First-principles data

BeGa2SiN4 in I-4 was studied in r2SCAN, where its ΔH_f equals -1.0 eV per atom.
Li4Al2SbTe2I3 in P-4m2 was studied in r2SCAN+rVV10, where its ΔH_f equals -1.0 eV per atom.
Sr16AuZr7O30(O2) in P1 was studied in r2SCAN0, where its ΔH_f equals -3.2 eV per atom.
Lu4Zr2Nb4GeC8 in P2/m was studied in r2SCAN, where its ΔH_f equals -0.7 eV per atom.
CuAsTe in Pnma was studied in r2SCAN, where its ΔH_f equals -0.1 eV per atom.
Within r2SCAN+rVV10, Ba3(O2)7 in C2/m is found to have a ΔH_f of -1.1 eV per atom.
Within r2SCAN, CaY2O4 in Fd-3m is found to have a ΔH_f of -3.6 eV per atom.
PdAl4F15 in P-1 was studied in r2SCAN, where its ΔH_f equals -3.4 eV per atom.
Within r2SCAN, Ag2SiTe3 in Cc is found to have a ΔH_f of -0.1 eV per atom.
Within r2SCANh, Ba2SrAs2 in P21/c is found to have a ΔH_f of -1.3 eV per atom.
Within r2SCAN, Mn2FeCo3Si2 in R3m is found to have a ΔH_f of -0.4 eV per atom.
Within r2SCAN+D4, VSbO4 (vanadium antimonate) in P-1 is found to have a ΔH_f of -2.1 eV per atom.